First-principles data

Q: What does r2SCAN meta-GGA give for MgCd4O5 (space group Cm)?
A: The theoretical band gap E$_{g}$ is 0.6 eV.

Task: estimate the r2SCAN meta-GGA result for GaB$_{4}$As$_{5}$ (space group Cm).
Answer: CBM effective mass 0.29 m_e

Q: What does PET-OMat-S (machine-learned potential) give for SnHfPb$_{2}$O$_{6}$ (space group P4/mmm) (under an applied pressure of 2.5 GPa)?
A: The cell volume per atom is 14 Å³/atom.

Q: What does DFT (PBE) give for Ca4BiAs (space group I4mm)?
A: The cell volume per atom is 31 Å³/atom.